{"formula": "Mo1 Ru2 Ti3", "sg": "Cmmm, orthorhombic", "xc": "PBEsol", "v_L (polycrystal) [km/s]": 6.300, "aggregate shear-wave velocity V_S [km/s]": 3.249, "Debye temperature from elastic constants [K]": 444.4}
{"formula": "Ag2 Ge1 Mg1 S4", "sg": "I-42m, tetragonal", "xc": "LDA", "stiffness matrix element C33 [GPa]": 87.55, "stiffness matrix element C44 [GPa]": 22.67, "ν (Hill average)": 0.394, "v_L (polycrystal) [km/s]": 4.641, "aggregate shear-wave velocity V_S [km/s]": 1.942, "Debye temperature from elastic constants [K]": 235.0}
{"formula": "Al1 Ga1 In3 P5", "sg": "Cm, monoclinic", "xc": "r2SCAN", "average distance between Ga and its 4 nearest neighbours [angstrom]": 2.387, "average distance between In and its 4 nearest neighbours [angstrom]": 2.545}
{"formula": "As1 Ca2 Mg1 P1", "sg": "Cmc21, orthorhombic", "xc": "HSE06", "calculated band gap [eV]": 2.06}
{"formula": "Al5 As3 P2", "sg": "C2, monoclinic", "xc": "M06-SX", "calculated band gap [eV]": 2.15}
{"formula": "NbCo2Cu", "sg": "Fm-3m", "case": "+1.5% biaxial strain in the (001) plane, other dimensions held", "xc": "r2SCAN", "calculated band gap [eV]": 0.00}
{"formula": "Al1 Mg1 Sc1 Y1", "sg": "F-43m, cubic", "xc": "HSE06", "lowest ω_opt(Γ) (< 0 if imaginary) [cm-1]": 186.5}
{"formula": "Au2 Mg1 Mn1 N2 Ni4", "sg": "I4/mmm, tetragonal", "case": "under biaxial strain of -2% in the (100) plane", "xc": "PBEsol", "remark": "not the ground state", "density of states N(E) averaged over approximately E_F ± 0.2 eV [states/eV per atom]": 0.501, "electron spin polarization in an energy window around E_F [%]": -1.93, "maximum site-projected spin moment [μ_B]": 2.704, "total energy per atom referenced to zero strain [meV atom⁻¹]": 8.738, "mean in-plane stress σ_∥ (positive = tensile) [GPa]": -6.430}